Computed values

ωB97M-V//ωB97X-D3(BJ) run on gas-phase dissociative ionization e⁻ + CF2=CFCH=CH2 → C2F3 + C2H3⁺ + 2 e⁻, parent molecule: 1,1,2-trifluoro-1,3-butadiene finished: minimum energy thermochemically required for the reaction at 0 K = 13.82 eV
rev-vdW-DF2 run on Mo(CO)₆ on the 0.5 ML threefold-O (2×1) precovered Mo(110) surface, molecularly adsorbed at 0.89 per nm² (remark: not checked against measurements; at best metastable, as a reacted form is lower in r2SCAN+rVV10) finished: adsorption energy, defined as E(adsorbate/surface) − E(surface) − E(free adsorbate) = -0.55 eV
r2SCAN+rVV10 on rescaled rev-vdW-DF2 geometries run on O in place of one Ti atom 2.2 Å below the Ti(0001) surface, O relaxes off the site (remark: the same calculation in rev-vdW-DF2 missed its lab check on pure metals; magnetic, but relaxed without spin; a whole plane shifted sideways, so it may depend on the slab's size; metastable, as a structure with a displaced host atom lies over 1 eV lower) finished: O_Ti defect formation energy with chemical potentials from gas-phase H₂O minus H₂ for O and the elemental solid for Ti = -1.33 eV, impurity segregation energy, E(this site) − E(same site type 4.5 Å deep) = 0.08 eV
a collision-limit estimate on ωB97M(2)//PBE0-D3(BJ) run on gas-phase reaction WF3Cl3 → WF2Cl3 + F (remark: not checked against measurements) finished: maximum possible log10 k∞ at 200 °C, k∞ in s⁻¹ = -25.9, maximum possible log10 k∞ at 300 °C, k∞ in s⁻¹ = -18.4, maximum possible log10 k∞ at 400 °C, k∞ in s⁻¹ = -13.0
HSE06 on r2SCAN geometries run on amorphous InGaZnO4, O atom (neighbours Ga at 1.79 Å (which has 3 O), Zn at 1.94 Å (4 O), Zn at 1.95 Å (4 O); 3.01 Å from the defect) at an O vacancy (charge +1; the missing O was bonded to 2 Ga and 1 Zn; nearest metals Ga at 1.7 Å, Zn at 1.9 Å, In at 2.8 Å, Ga at 2.8 Å and In at 3.4 Å) (remark: not checked against measurements; a learned potential made the glass; this form is never the stable one in HSE06) finished: ¹⁷O isotropic hyperfine coupling constant = -39.3 MHz, principal ¹⁷O hyperfine coupling constant of smallest magnitude = -26.3 MHz, principal ¹⁷O hyperfine coupling constant of intermediate magnitude = -26.6 MHz, ¹⁷O hyperfine principal value (largest in magnitude) = -64.9 MHz
PBE0-D3(BJ)//ωB97X-D3(BJ) run on the gas-phase dissociative ionization e⁻ + CF3CHFCHF2 → CHF2CFCF3 + H⁺ + 2 e⁻, parent molecule: 1,1,1,2,3,3-hexafluoropropane finished: minimum energy thermochemically required for the reaction at 0 K = 17.73 eV
scalar-relativistic CCSD(T) run on an isolated pair of neutral N and Sb atoms, lowest electronic state found, head-on collision, by centre-of-mass energy (remark: not checked against measurements) finished: distance of closest approach at 1 eV = 1.476 Å, distance of closest approach at 3 eV = 1.426 Å, distance of closest approach at 10 eV = 1.312 Å, distance of closest approach at 30 eV = 1.146 Å, distance of closest approach at 100 eV = 0.899 Å, distance of closest approach at 300 eV = 0.666 Å
HSE06 (partly with r2SCAN force constants) + T-matrix and Boltzmann transport run on 4H-carborundum, Ni atom occupying a C lattice site (NiC), 4H phase, Ni displaced from the quasi-cubic C site into an interstitial-vacancy-like geometry, +2 charge state, 1×10²⁰ defects per cm³, without phonon-electron scattering, isotropic average (remark: the same calculation in r2SCAN missed its lab check on dopants that give free carriers; the defect's scattering is probably a little low; from a small supercell, whose images affect the defect strongly) finished: κ_L (300 K, defect IFC perturbation only) = 173 W m⁻¹ K⁻¹
r2SCAN+rVV10//rev-vdW-DF2 run on surface reaction SiI₂N(C(CH₃)(NCH₃))(CH₃)(ads) → SiIN(C(CH₃)(NCH₃))(CH₃)(ads) + I(ads) on RuSi(110) (CsCl structure type, Ru/Si termination) (remark: the same calculation in rev-vdW-DF2 missed its lab check; the saddle has no imaginary mode on a rigid slab) finished: energy barrier for the surface reaction from the adsorbed initial state = 0.30 eV
PBEsol on HSE06 geometries run on α-quartz silicon dioxide, vacancy–C defect pair (VO–CSi), charge -1, spin 1/2, about C1 symmetry, nucleus: Si with 3 O at 1.61 to 1.65 Å and 1 C at 1.87 Å, 1.87 Å from the atom with the most spin finished: spin density integrated over the atom's Voronoi cell = 0.057 electrons
r2SCAN+rVV10 run on polar orthorhombic (Pca21) ZrO2 with Y on 6.25% of the cation sites and compensating vacancies on 1.56% of the O sites, (111) film at -3% biaxial strain, one quasi-random Zr30Y2O63 cell finished: average Bader charge of Y = 2.23 e, average Bader charge of Zr = 2.68 e, average Bader charge of O = -1.35 e
rev-vdW-DF2 run on dissociation of adsorbed CH₃NH into adsorbed CH₂NH and an adsorbed H atom on Al-terminated γ-TiAl(110) finished: carbon-hydrogen distance in the activated complex (bond being broken) = 1.60 Å, transition-state imaginary-mode wavenumber with immobile slab atoms, sign dropped = 1057 cm⁻¹, net charge on the adsorbate at the saddle point (Bader partitioning) = -1.32 e, ZPE correction to E_a,fwd = -0.20 eV
PBEsol ΔSCF on r2SCAN+rVV10 geometries run on beta-Si₃N₄ (0001) (clean surface), C atom (in CH3; bonded to 3 H, and to Si of the surface; one of 3 alike) of reacted AlMe3 (split into Al (on N) and 3 × CH3 (on Si)), adsorbed at a surface density of 0.67 × 10¹⁴ per cm² (remark: not checked against measurements; the surface is metastable, as it has a lower form; other products may be lower) finished: C 1s core-level shift with respect to C bound to 3 H and Al in gaseous TMA = -0.05 eV
B2GP-PLYP-D3(BJ)//ωB97X-D3(BJ) run on the gas-phase dissociative ionization e⁻ + Fe(CO)3(NMe3) → Fe(CO)3⁺ + NMe3 + 2 e⁻ (remark: not checked against measurements; spin-contaminated) finished: minimum energy thermochemically required for the reaction at 0 K = 8.35 eV
B3LYP-D4/C-PCM with no outer waters run on [Ru(NH₃)₃(OH)(H₂O)₂]+ (solvent: water), octahedral, S = 0 finished: bond length r(O-H) at the H bearing the most positive charge = 0.970 Å, zero-point energy = 470.0 kJ mol⁻¹, coordination number of Ru = 6
rev-vdW-DF2 run on Si(100)-(2×1):H with one H bonded to each Si of every dimer, band of the antisymmetric C-H stretch of CH3 bonded to O (the lower in wavenumber of 2 such; 2 modes per cell) at the reacting site after the step Si-H* + Si(nPr)(OMe)3 → Si-Si(nPr)(OMe)2* + MeOH, slab model with a cell area of 1.2 nm² (remark: not checked against measurements; the product may have lower forms) finished: IR band intensity per simulation cell (electric field along the surface normal) = 4.9 km/mol
ωB97M-V//r2SCAN+rVV10 run on α-AlF₃(011̄2) + 1 AlF₃, reaction Al(acac)3* → Al(acac)3(g) at the added Al atom (originally bonded to 5 F), in-plane supercell area: 1.92 nm2 (remark: not checked against measurements; a state may be metastable; crowded by its periodic images) finished: desorption energy of the volatile etch product = 3.92 eV
DFT (LDA) run on polar orthorhombic (Pca21) HfO₂ with Ca on 6.25% of the cation sites and compensating vacancies on 3.12% of the O sites, one Hf₃₀Ca₂O₆₂ quasi-random supercell as a single-domain (001) film, equibiaxial strain of +2%, Voigt axes set with 1 on the long axis and 3 on the polarization vector counted from the fluorite structure (remark: not checked against measurements) finished: elastic stiffness constant C11 = 308 GPa, elastic stiffness constant C22 = 359 GPa, elastic stiffness constant C33 = 348 GPa, elastic stiffness constant C23 = 114 GPa, elastic stiffness constant C13 = 100 GPa, elastic stiffness constant C12 = 105 GPa
DFT (r2SCAN) run on Zn_Al defect near the interface between amorphous Al₂O₃ and the amorphous InGaZn₄O₇ beneath it, 0.9 Å into the amorphous Al2O3 from interface 1, at a site bonded to 4 O, Fermi level at the VBM of amorphous InGaZn4O7, against hcp Zn and fcc Al (remark: one site in one model; not checked against measurements) finished: formation energy (q = 0) = 5.84 eV, formation energy (q = -1) = 5.89 eV
B2GP-PLYP-D3(BJ)//ωB97X-D3(BJ) run on gas-phase ion-pair formation e⁻ + SiH3CH2SiH2Me → SiH3CH2SiH2⁺ (rearranged) + CH3⁻ + e⁻, parent molecule: 1,3-disilabutane (remark: not checked against measurements) finished: minimum energy thermochemically required for the reaction at 0 K = 10.36 eV
RPBE//r2SCAN+rVV10 run on Si0.5Ge0.5(100)-(2×1), with one H on each dimer atom, etch step (*Ge)(*Si)SiH2 + H(g) → (*Ge)SiH3 + *Si• (H• breaking the Si-Si back bond; once the site has reacted with 1 H2), at a site with one Si that starts bonded to H at 1.49, H at 1.49, Si at 2.35 and Ge at 2.39 Å, whose 2.35 Å bond breaks, 1.22 nm² cell (remark: not checked against measurements; one random arrangement of the alloy) finished: ΔE_rxn from isolated reactants to product = -1.02 eV
TASK run on O vacancy plus added NH near the interface between amorphous Al₂O₃ and the amorphous InGaZnO₄ beneath it, 1.5 Å from interface 1 on the amorphous InGaZnO₄ side (remark: one site in one model; the glass itself may hold the carrier; the passivant doesn't stay bonded at the defect; includes a wider rearrangement of the stack; the same calculation in HSE06 missed its lab check) finished: +4/+2 trap level above the valence band edge of amorphous InGaZnO₄ = 0.57 eV
HISS run on F_O in amorphous In-Ga-Zn-O (In:Ga:Zn = 1:1:2), first shell of the O site before the defect is introduced: Ga at 1.82 Å, Zn at 1.96 and 1.97 Å (remark: a learned potential made the glass; not checked against measurements; one site in one model) finished: transition level ε(1+/1-) measured down from the CBM = -0.78 eV
optB88-vdW//rev-vdW-DF2 run on conversion of NH₃* + I* to NH₂* + HI* on the N termination of ε-TaN(101̄1) (remark: not checked against measurements) finished: ΔE_rxn (species adsorbed separately) = 1.28 eV